crystal, symmetry, system, theory, remark, result
Na5Nd4Au(BO3)6, Cm, -, DFT-HSE06, 4f levels left out, computed energy band gap 4.9 eV
ordered Ba0.25Ca0.75Mg2N2, P-3m1, -, DD-r2SCANH with spin-orbit coupling, -, computed energy band gap 3.6 eV
SrTaN2, P4/nmm, -, DFT-r2SCAN, -, magnetization M 0.0 Bohr magnetons per atom
Ti9Pt7N2 (211) surface, Pm-3m, -, DFT-r2SCAN, -, E_surf 2.2 J/m²
LiMg2GaTe4, Pmn21, -, r2SCAN+rVV10, -, magnetization M 0.0 Bohr magnetons per atom
K3Zn4InF12, Im-3m, -, r2SCAN+rVV10, -, heat of formation -2.7 eV atom⁻¹
Sr5Si2IF, I4/mcm, -, DFT-r2SCAN, -, computed smallest valence-to-conduction band separation at the same k-point 0.12 eV
ScTi8N9, I4/mmm, -, DFT-r2SCAN, -, heat of formation -2.0 eV atom⁻¹
VFeB6, P63/mmc, -, DFT-r2SCAN, -, maximum magnetic moment on an individual atom 2.28 μB; Js 0.00 T; spin polarization ratio at the Fermi energy (absolute value) 0.00 %; E(lowest non-FM order) − E(FM) -107 meV per magnetic atom
Ti7N8 (100) surface, Fm-3m, slab: large, DFT-r2SCAN, -, r²SCAN ΔE_ads(H) -0.78 eV
ordered In0.25Al0.75Sb0.75As0.25, Pmc21, -, DFT-r2SCAN, -, heat of formation -0.3 eV atom⁻¹
Ba6RuPo2, Fm-3m, -, r2SCAN+rVV10, -, D_calc 6.12 g/cc; energy above the convex hull of competing phases 201 meV/atom; cohesive energy of the solid 3.40 eV atom⁻¹; total density of states (TDOS) at EF 0.79 per eV per atom